## InGaZnO₄ with an amorphous structure, O atom (bonded to 1 In, 1 Ga and 2 Zn; 3.30 Å from the defect) at interstitial H (charge +1; as a hydroxyl; nearest metals In at 2.6 Å, In at 2.7 Å, Ga at 3.0 Å, Ga at 3.0 Å and Zn at 3.4 Å)
LAK on r2SCAN geometries results
remark: such values missed their lab check; a learned potential made the glass
¹⁷O quadrupolar coupling constant C_Q: 3.39 MHz